Formula & Symmetry & Case & Functional & Remark & Result \\
\hline
Ti3Si & Cmcm & no spin & r2SCAN & - & volume 15.5 Å³/atom \\
Sr$_{3}$SbAs & Pnma & - & r2SCAN+rVV10 & - & shear modulus 16 GPa; Young's modulus 42 GPa \\
SmNi4Si & #65 & (201)-oriented surface, spin polarisation off & r2SCAN & - & surface energy 1.96 J/m2 \\
NaGaSb2 & P21/c & - & r2SCAN+rVV10 & - & volume 30.3 Å³/atom \\
Rb$_{2}$CuFeF$_{6}$ & Fm-3m & - & r2SCAN+U & - & largest atomic moment 3.97 μB; magnetisation 0.00 T; lead of parallel spins over the best other order -10 meV per magnetic atom \\
(111)-oriented Sc$_{7}$VO$_{12}$ surface & C2/c & - & r2SCAN & on (111), next to O and V & energy of H2's fragments side by side in r2SCAN 0.75 eV \\
(100)-oriented CsRb$_{3}$Cd$_{4}$Cl$_{12}$ surface & Pm & - & r2SCAN+rVV10 & - & surface energy 0.35 J/m2 \\
BaLu$_{2}$Se$_{4}$ & Pnma & start: r²SCAN & GW (G0W0@r2SCAN) & - & calculated band gap 2.66 eV \\
Na$_{2}$ZnSnO$_{4}$ & Pc & - & r2SCAN & - & magnetic moment 0.00 μB/atom \\
W2TaScC4 & Pnnm & - & r2SCAN & - & formation energy -0.47 eV/atom \\
(110)-oriented NaCu$_{6}$Ta$_{8}$O$_{24}$ surface & Pm-3 & - & r2SCAN & - & surface energy 1.27 J/m2 \\
(10-14)-oriented Mn$_{2}$Rh$_{3}$Sb surface & P-3m1 & - & r2SCAN & - & work function 4.48 eV \\
Sr$_{16}$Mn$_{8}$O$_{29}$ & P1 & - & r2SCAN+U & - & volume 13.8 Å³/atom \\
TiSi$_{35}$C$_{36}$ & P3m1 & - & HSE06+D3 & - & volume 10.1 Å³/atom \\
VW$_{8}$In & P4/nmm & - & r2SCAN & - & magnetic moment 0.00 μB/atom \\
(100)-oriented Nb$_{5}$Pd$_{4}$Au$_{6}$ surface & P4$_{2}$/n & - & r2SCAN & - & work function 4.78 eV \\